Q: What does r²SCAN+rVV10 give for rhombohedral Au₂Na₆Cs in R-3m?
A: The net moment is 0.00 μB per atom.

Q: What does vdW-DF-cx give for rhombohedral TlNaO₂ in R-3m?
A: The net moment is 0.00 μB per atom.

Task: estimate the r2SCAN result for monoclinic Nb₂S in C2/m.
Answer: net moment 0.00 μB per atom

Task: estimate the r2SCAN result for melilite-type Be₂Dy₂GeO₇ (remark: 4f moments left out).
Answer: net moment 0.00 μB per atom

Task: estimate the r2SCAN result for tetragonal TlAc₂Ge₂ in P4/mbm.
Answer: net moment 0.00 μB per atom

Q: What does r²SCAN+rVV10 give for cubic Ni₄LiSb₁₂ in Im-3?
A: The net moment is 0.00 μB per atom.

Q: What does r²SCAN+U give for tetragonal NpRb₂O₄ in I4/mmm?
A: The net moment is 0.00 μB per atom.

Q: What does r2SCAN give for monoclinic Mo₂Sm₂C₃ in C2/m (remark: 4f moments left out)?
A: The net moment is 0.00 μB per atom.

Q: What does r2SCAN give for VGe2 in P6222?
A: The net moment is 0.14 μB per atom.

Q: What does r2SCAN give for rhombohedral Cr₂Ba₃S₆ in R-3c?
A: The net moment is 0.00 μB per atom.

Task: estimate the r2SCAN result for trigonal AlAuS₂ in P3m1.
Answer: net moment 0.00 μB per atom

Q: What does r2SCAN give for triclinic Zn₂Ag₁₃ in P-1?
A: The net moment is 0.00 μB per atom.

Task: estimate the r²SCAN+rVV10 result for Ca2Zn3Ga5 in P-4m2.
Answer: net moment 0.00 μB per atom

Q: What does r²SCAN+U give for orthorhombic lithium manganese arsenate in Pnma?
A: The net moment is 0.00 μB per atom.

Task: estimate the r2SCAN result for melilite-type ZnCa₂Ge₂O₇.
Answer: net moment 0.00 μB per atom

Q: What does r2SCAN give for hexagonal V₂Ti₃Ge₃ in P6₃/mcm?
A: The net moment is 0.00 μB per atom.